SrLa2P (space group R3m) / HSE06 (remark: doubtful: it includes the strain energy of another functional's geometry) / energy of formation -0.8 eV per atom
orthorhombic TeO₂ (space group Fdd2, #43), (010)-oriented surface, slab thickness = 10.6 Å / TM / ionization potential 5.9 eV